Calculated properties

MACE-MPA-0 (machine-learned potential) run on ScPd7P2 in #139, neutral P vacancy (V_P), 30-atom supercell, referenced to the pure elements finished: ΔE_f = 1.91 eV
AM05 run on Hf2CSe MAX phase, neutral Se-on-C antisite defect (Se_C), 32-atom supercell, referenced to the pure elements (remark: doubtful: it includes the strain energy of another functional's geometry) finished: ΔE_f = 1.80 eV
HSE06 hybrid DFT run on Ga3B3NAs5 in #3, neutral As vacancy (V_As) (site 1 of 3), 24-atom supercell, referenced to the pure elements finished: ΔE_f = 1.05 eV
r2SCAN meta-GGA run on RaGaAs in #156, neutral Ga vacancy (V_Ga), 27-atom supercell, referenced to the pure elements (remark: doubtful) finished: ΔE_f = 0.05 eV
PET-OMat-S (machine-learned potential) run on RbTlClBr in #123, neutral Tl vacancy (V_Tl), 32-atom supercell, referenced to the pure elements finished: ΔE_f = 1.49 eV
DFT-LDA run on Ga6PAs4Sb in #8, neutral Ga vacancy (V_Ga) (site 1 of 6), 36-atom supercell, referenced to the pure elements finished: ΔE_f = 2.32 eV
vdW-DF3-opt1 run on La4SnAsS2 in #10, neutral H interstitial defect (H_i), 32-atom supercell, referenced to the pure elements (remark: doubtful: it includes the strain energy of another functional's geometry) finished: ΔE_f = -0.30 eV
DFT (PBEsol) run on layered perovskite K2SrTa2O7, neutral O vacancy (V_O) (site 3 of 3), 24-atom supercell, referenced to the pure elements finished: ΔE_f = 6.35 eV
r2SCAN meta-GGA run on SnTeS4, neutral Sn vacancy (V_Sn) in a sheet, 36-atom supercell, referenced to the pure elements finished: ΔE_f = 4.50 eV
DFT-LDA run on InAlPSb in #156, neutral Sb-on-In antisite defect (Sb_In), 36-atom supercell, referenced to the pure elements (remark: doubtful: it includes the strain energy of another functional's geometry) finished: ΔE_f = 1.21 eV
PET-OMat-S (machine-learned potential) run on TaNbMoP3 in #8, neutral Ta-on-Mo antisite defect (Ta_Mo), 36-atom supercell, referenced to the pure elements finished: ΔE_f = -0.61 eV
vdW-DF2 run on Pb3Cd2S5 in #12, neutral Cd-on-Pb antisite defect (Cd_Pb) (site 2 of 2), 30-atom supercell, referenced to the pure elements (remark: doubtful: it includes the strain energy of another functional's geometry) finished: ΔE_f = -0.16 eV